{"compound": "LaPd₂Ge₂", "space_group": "#139", "system": "at 8 GPa", "method": "SevenNet-0 (machine-learned potential)", "volume [Å³/atom]": 18.6}
{"compound": "CrNiSe₂", "space_group": "#164", "system": "at 2.5 GPa", "method": "DFT-PBEsol", "net magnetic moment [μB/atom]": 0.57}
{"compound": "Al₄P₂AsSb", "space_group": "#8", "system": "-3% uniaxial strain along [010]", "method": "DFT-PBE", "mean electron effective mass [m_e]": 0.34}
{"compound": "platinum ditelluride (PtTe₂)", "space_group": "#164", "method": "LDA (VWN)", "density of states within about 0.2 eV of the Fermi level [states/eV per atom]": 0.422, "mean Fermi velocity [10⁵ m/s]": 5.935}
{"compound": "Sb₄Se₃Te₃", "space_group": "#6", "system": "-3% uniaxial strain along [100]", "method": "PBE+D3(BJ)", "energy relative to the unstrained cell [meV/atom]": 3.082, "uniaxial stress, positive in tension [GPa]": -1.100}
{"compound": "NbRu₃O₈", "space_group": "#65", "method": "DFT-PBEsol", "density of states within about 0.4 eV of the Fermi level [states/eV per atom]": 0.535}
{"compound": "Hf2Au", "space_group": "I4/mmm", "system": "on the lattice of Hf2Cu", "method": "DFT-r2SCAN", "remark": "without LO-TO splitting", "highest zone-center phonon frequency [cm-1]": 193}
{"compound": "Bi3Se4Br", "space_group": "C2/m", "system": "-1.6% uniaxial strain along [010]", "method": "SevenNet-l3i5+D3(BJ) (machine-learned potential)", "energy relative to the unstrained cell [meV/atom]": 1.075, "uniaxial stress, positive in tension [GPa]": -0.766}
{"compound": "PtNiTe₂", "space_group": "#160", "method": "DFT (LDA)", "density of states within about 0.2 eV of the Fermi level [states/eV per atom]": 0.521, "mean Fermi velocity [10⁵ m/s]": 7.004, "shear modulus (Hill average) [GPa]": 26.11, "Young's modulus (Hill average) [GPa]": 70.20, "elastic constant C11 [GPa]": 145.5, "elastic constant C12 [GPa]": 79.94}
{"compound": "CoNiB", "space_group": "#69", "system": "-3.6% biaxial strain in the (100) plane", "method": "SevenNet-0 (machine-learned potential)", "energy relative to the unstrained cell [meV/atom]": 26.93, "mean in-plane stress, positive in tension [GPa]": -14.49}
{"compound": "HfSnSi₂O₈", "space_group": "#119", "method": "DFT-PBE", "bulk modulus [GPa]": 198}
{"compound": "GaSbO4", "space_group": "P3121", "system": "on the lattice of GaAsO4", "method": "DFT (LDA)", "calculated band gap [eV]": 1.94}
{"compound": "GdGa₃O₆", "space_group": "#12", "method": "MACE-MPA-0 (machine-learned potential)", "remark": "without LO-TO splitting", "highest zone-center phonon frequency [cm-1]": 718}
{"compound": "WRuO₄", "space_group": "#187", "method": "r2SCAN+D3(BJ)-ATM", "density of states within about 0.2 eV of the Fermi level [states/eV per atom]": 0.323, "spin polarisation near the Fermi level [%]": 65.87, "largest spin moment on one atom [μB]": 1.054}
{"compound": "CdBi₂Te₄", "system": "2D sheet, on the lattice of MnBi2Te4", "method": "DFT-PBEsol", "electron affinity [eV]": 4.36}
{"compound": "Zr₂Pt₂Te₃Se₅", "system": "2D sheet", "method": "DFT-PBEsol", "calculated band gap [eV]": 0.00}
{"compound": "Pb2SeTe", "space_group": "R-3m", "method": "DFT-PBE", "lattice constant a [Å]": 4.518, "lattice constant c [Å]": 44.28, "density [g/cm³]": 7.905, "mean distance to the nearest neighbour [Å]": 3.177}
{"compound": "GeTi₃O₈", "space_group": "#149", "method": "PET-OMat-S+D3(BJ) (machine-learned potential)", "remark": "without LO-TO splitting", "highest zone-center phonon frequency [cm-1]": 1006}
{"compound": "GeC₄", "space_group": "#160", "method": "DFT-PBE", "lattice constant a [Å]": 2.850, "lattice constant c [Å]": 35.09, "density [g/cm³]": 4.872, "mean distance to the nearest neighbour [Å]": 1.636}
{"compound": "Ca₃In", "space_group": "#225", "system": "+2% biaxial strain in the (001) plane", "method": "WC", "volume [Å³/atom]": 31.5}
{"compound": "WSeTe", "system": "2D sheet, +3% biaxial strain in its plane", "method": "PET-OMat-S (machine-learned potential)", "remark": "without LO-TO splitting", "highest zone-center phonon frequency [cm-1]": 262}
{"compound": "InGaSb2", "space_group": "P3m1", "method": "PBE+D3(BJ)", "formation energy [eV/atom]": -0.06}
{"compound": "SrGe₂O₅", "space_group": "#2", "method": "SevenNet-0 (machine-learned potential)", "shear modulus (Hill average) [GPa]": 43.62, "Young's modulus (Hill average) [GPa]": 115.7, "Poisson's ratio (Hill average)": 0.326, "longitudinal speed of sound in a polycrystal [km/s]": 5.696, "transverse speed of sound in a polycrystal [km/s]": 2.897, "elastic Debye temperature [K]": 416.5}
{"compound": "PbCd₃Se₄", "space_group": "#8", "method": "PBE+D3(BJ)", "remark": "doubtful: it includes the strain energy of another functional's geometry", "formation energy [eV/atom]": -0.47}